Simulation summary

DFT (PBEsol) predicts that ordered Sr₀.₅Ca₀.₅RhGe (space group P4mm) has a second-order elastic constant C33 of 39.09 GPa, a second-order elastic constant C44 of 33.93 GPa and a Poisson's ratio (Hill) of 0.224.